| formula | functional | result |
|---|---|---|
| GdFeO3-type SRO(100)/cubic SiGe(110) interface | r2SCAN+rVV10 | shortest distance across 1.65 Å; interface dipole -0.06 eV |
| hexagonal ruthenium(0001)/cubic potassium selenide (111) interface | r2SCAN+rVV10 | shortest distance across 2.72 Å; interface dipole 4.74 eV |
| tetragonal Hf3Te2(001)/orthorhombic inverse perovskite Sr3SiO(010) interface | r2SCAN+rVV10 | shortest distance across 3.28 Å; interface dipole 1.56 eV |
| 3C-Ag(100)/tetragonal germanium dioxide (100) interface | r2SCAN+rVV10 | shortest distance across 2.35 Å; interface dipole -1.17 eV |
| cubic carbon(111)/M-fergusonite praseodymium niobate (010) interface | r2SCAN+rVV10 | shortest distance across 1.42 Å |
| P63/mmc Nb4AlC3(0001) on P31c Si3N4(10-10) | r2SCAN+rVV10 | shortest distance across 2.05 Å; interface dipole -1.46 eV |
| tetragonal NbRu(110)/monoclinic strontium dialuminate (001) interface | r2SCAN+rVV10 | shortest distance across 2.06 Å; interface dipole 1.24 eV |
| Pm-3m Ti3AlN(100) on I41/amd ZrSiO4(110) | r2SCAN+rVV10 | shortest distance across 1.89 Å; interface dipole 0.02 eV |
| cubic strontium titanate (100)/cubic germanium(100) interface | r2SCAN+rVV10 | shortest distance across 1.99 Å; interface dipole -0.67 eV |
| cubic TmMg(110)/bixbyite lutetium oxide (110) interface | r2SCAN+rVV10 | shortest distance across 2.11 Å; interface dipole 2.61 eV |
| L12-ordered CuAu3(111)/rhombohedral zinc metagermanate (0001) interface | r2SCAN+rVV10 | shortest distance across 2.68 Å; interface dipole 0.15 eV |
| P4/mmm TiAlN2(001) [rock salt (100)] on Cm AlGa3N4(010) [wurtzite (11-20)] | r2SCAN+rVV10 | shortest distance across 1.89 Å; interface dipole -0.90 eV |